Simulation summary

rhombohedral Ga6InP7 (space group No. 160), neutral Ga vacancy (V_Ga) (site 6 of 6), supercell of 42 atoms by PBEsol+D3(BJ) (remark: doubtful: the moment doesn't fit the electron count, so bands are partly filled on this k-mesh) => total spin moment per cell 0.835 μB, largest atomic spin magnetic moment 0.106 μB
hexagonal In3Te3Y10 (space group No. 189), neutral antisite Te on the Y sublattice (Te_Y) (next to 3 In, 2 Te and 10 Y), supercell of 32 atoms by r²SCAN => mean outward relaxation of the nearest neighbours around the defect 0.031 Å, maximum displacement of a host atom from its unrelaxed position 0.221 Å
orthorhombic Co3IrSi2 (space group No. 26), neutral Si vacancy (V_Si) (10-fold site), pure-element reservoirs, 24-atom supercell by r²SCAN => defect formation energy 2.63 eV
monoclinic ordered ZrSe0.75Te1.25 (space group No. 6), 2D sheet, thickness of 2 layers by rev-vdW-DF2 => DOS near E_F (about ±0.2 eV) 0.258 states/eV per atom
rhombohedral AlLaO6ScY (space group No. 146) by SevenNet-l3i5+D3(BJ) (machine-learned potential) => formation energy -3.36 eV atom⁻¹
bcc Na, neutral single vacancy (V_Na), supercell of 32 atoms by r²SCAN (remark: doubtful) => DOS near E_F (about ±0.4 eV) 0.526 states/eV per atom
olivine CoO4P by HSE (remark: not the ground state) => a 9.592 Å, b-axis lattice constant 5.892 Å, lattice constant c 4.821 Å
tetragonal BiTi3 (100) (space group No. 140), 10.7 Å thick layer by r2SCAN+D3(BJ)+SOC (remark: doubtful: it includes the strain energy of another functional's geometry) => γ_surf 1.51 J m⁻²